DFT results

crystal, space group, case, method, result
(100)-oriented V3Mg2O8 surface, C2/m, slab thickness = 14.6 Å, r2SCAN, ⟨dNN⟩ 1.875 Å; film thickness measured between the outermost atomic centers 13.10 Å; smallest interatomic separation 1.821 Å
(101)-oriented In4AgZr5 surface, P4/mmm, slab thickness = 9.2 Å, r2SCAN, ⟨dNN⟩ 2.995 Å; film thickness measured between the outermost atomic centers 8.350 Å; smallest interatomic separation 2.839 Å
(100)-oriented ThBa2Li2S5 surface, C2/m, slab thickness = 12.0 Å, HSE06, ⟨dNN⟩ 2.558 Å; film thickness measured between the outermost atomic centers 9.480 Å; smallest interatomic separation 2.342 Å
(11-20)-oriented 3R-calcium digermanide surface, R-3m, slab thickness = 7.9 Å, r2SCAN, ⟨dNN⟩ 2.648 Å; film thickness measured between the outermost atomic centers 6.051 Å; smallest interatomic separation 2.458 Å
Pb4SnSe2Te3, I4mm, "(100) surface, 6.7 Å film", HSE06, ⟨dNN⟩ 2.845 Å; film thickness measured between the outermost atomic centers 4.571 Å; smallest interatomic separation 2.616 Å
hafnium zirconate (HfZrO4), Pc, "(010) facet, slab thickness = 5.0 Å", PBEsol, ⟨dNN⟩ 1.999 Å; film thickness measured between the outermost atomic centers 4.186 Å; smallest interatomic separation 1.950 Å
ScTi3, Cmcm, "(001) surface, 7.0 Å film", r2SCAN, ⟨dNN⟩ 2.755 Å; film thickness measured between the outermost atomic centers 5.331 Å; smallest interatomic separation 2.626 Å
(010)-oriented In2Ni2Ca surface, C2/m, slab thickness = 11.9 Å, r2SCAN, ⟨dNN⟩ 2.558 Å; film thickness measured between the outermost atomic centers 10.16 Å; smallest interatomic separation 2.324 Å
(10-11)-oriented AgPt4 surface, R-3m, slab thickness = 7.2 Å, r2SCAN, ⟨dNN⟩ 2.676 Å; film thickness measured between the outermost atomic centers 5.970 Å; smallest interatomic separation 2.641 Å
(010)-oriented Al3Ag3Co2 surface, Cm, slab thickness = 4.3 Å, PBEsol, ⟨dNN⟩ 2.460 Å; film thickness measured between the outermost atomic centers 3.317 Å; smallest interatomic separation 2.113 Å
(001)-oriented LiCsCl2 surface, P4/nmm, slab thickness = 9.4 Å, HSE06, ⟨dNN⟩ 2.682 Å; film thickness measured between the outermost atomic centers 6.243 Å; smallest interatomic separation 2.327 Å
CuHfSi2, -, "slab cut parallel to the (100) plane, about 7 Å thick, with silver in place of the outermost copper", PBEsol, ⟨dNN⟩ 2.555 Å; out-of-plane distance between the outermost atoms 6.077 Å; nearest-neighbour distance from a substitution site to the rest of the slab 2.573 Å